r²SCAN+rVV10 gives single Hf atom on suspended single-layer 1T-ZrS<sub>2</sub> with one V_S in the top face (TS for passing through the sheet) (remark: the spin state depends on the k-mesh) a Hirshfeld magnetic moment of Hf of 0.00 μB and a total spin moment M<sub>tot</sub> of 2 μB. r²SCAN+rVV10 predicts that single Hf atom on freestanding pristine monolayer 1T-HfS<sub>2</sub> (TS for passing through the sheet) (remark: the spin state depends on the k-mesh) has a Hirshfeld magnetic moment of Hf of 0.17 μB and a total spin moment M<sub>tot</sub> of 2 μB.